DFT results

trigonal MoSn$_2$S$_5$Se (P3m1) by vdW-DF3-opt2 -> energy of formation -0.50 eV per atom
Zr2SnB (R-3m) by HSE06 (remark: doubtful: it includes the strain energy of another functional's geometry) -> energy of formation -0.67 eV per atom
tetragonal SnPtO$_4$ (I4$_1$md) by TM -> energy of formation -1.19 eV per atom
tetragonal KSrBi (P4/nmm) by LAK -> energy of formation -0.71 eV per atom
NaLiTa2S4 (P-3m1) by RPA@r2SCAN -> energy of formation -1.49 eV per atom
Bi2CN2O2 (P-3m1) by PBEsol -> energy of formation -0.55 eV per atom
NiPd3InSb (P3m1) by RPA@r2SCAN -> energy of formation -0.38 eV per atom
tetragonal MgTl$_2$CdF$_6$ (P4/mmm) by vdW-DF-cx (remark: doubtful: it includes the strain energy of another functional's geometry) -> energy of formation -2.50 eV per atom
tetragonal In$_2$Al$_3$As$_4$Bi (I$\bar{4}$m2) by HSE06 -> energy of formation -0.38 eV per atom
tetragonal ScSb$_2$ (P4/nmm) by rVV10 (remark: doubtful: it includes the strain energy of another functional's geometry) -> energy of formation -0.42 eV per atom
cubic NaSrTiBiO$_6$ (F$\bar{4}$3m) by MACE-MPA-0 (machine-learned potential) -> energy of formation -2.20 eV per atom
tetragonal Hf$_3$Ni$_4$ (I4/mmm) by HSE06 -> energy of formation -0.32 eV per atom
orthorhombic Au$_8$In$_2$SnPbSb$_4$ (Cmmm) by r2SCAN+SOC -> energy of formation -0.08 eV per atom
orthorhombic Nb$_2$O$_5$ (Pnma) by optB86b-vdW (remark: doubtful: it includes the strain energy of another functional's geometry) -> energy of formation -2.79 eV per atom [lab value: Nb2O5 (phase not stated): formation enthalpy -463.2 kcal/mol (298 K)]
BaIn6Pb2 (P4/mmm) by HSE06 -> energy of formation -0.15 eV per atom
monoclinic Y$_2$WO$_6$ (C2/m) by r2SCAN -> energy of formation -3.27 eV per atom [lab value: Y2WO6 (P2/c): formation enthalpy -2929 kJ/mol]
tetragonal LiAg$_2$TaSe$_4$ (P$\bar{4}$2m) by r2SCAN -> energy of formation -0.73 eV per atom
trigonal GeBi$_2$Sb$_2$Se$_7$ (P3m1) by rev-vdW-DF2 -> energy of formation -0.32 eV per atom
orthorhombic HfAlGe (Cmcm) by vdW-DF-cx (remark: doubtful: it includes the strain energy of another functional's geometry) -> energy of formation -0.47 eV per atom
cubic CrFeRhGe (F$\bar{4}$3m) by PBEsol -> energy of formation -0.12 eV per atom
ZnGa2GeO6 (P-6m2) by r2SCAN -> energy of formation -1.69 eV per atom
monoclinic Sc$_4$SSe$_5$ (C2/m) by r2SCAN -> energy of formation -1.93 eV per atom
C4H7BrINS2 (Cc) by HSE06 -> energy of formation -0.16 eV per atom
Sr3Pt (P6322) by PBEsol -> energy of formation -0.50 eV per atom
BaAgBiS3 (P21/m) by PBEsol -> energy of formation -0.93 eV per atom
zinc-blende SrO (F-43m) by MACE-MPA-0 (machine-learned potential) -> energy of formation -2.72 eV per atom [lab value: SrO (Fm-3m): formation enthalpy -592 kJ/mol (298 K)]
monoclinic Tl$_2$PbZn$_2$S$_4$ (C2/m) by SevenNet-l3i5 (machine-learned potential) -> energy of formation -0.56 eV per atom
monoclinic Ba$_2$Zn$_2$Se$_3$S (C2/m) by r2SCAN -> energy of formation -1.53 eV per atom
tetragonal NdPt$_2$Si$_2$ (I4/mmm) by PBEsol -> energy of formation -1.04 eV per atom
monoclinic HfTiSSe$_3$ (Pm) by vdW-DF2 (remark: doubtful: it includes the strain energy of another functional's geometry) -> energy of formation -1.32 eV per atom
hexagonal InB$_2$As$_3$ (P6$_3$/m) by r2SCAN+rVV10 -> energy of formation 0.35 eV per atom
monoclinic VI$_3$ (C2/m) by PET-OMat-S (machine-learned potential) (remark: doubtful: it includes the strain energy of another functional's geometry) -> energy of formation -0.64 eV per atom [lab value: VI3 (BiI3 type, R-3): formation enthalpy -67 kcal/mol (298 K)]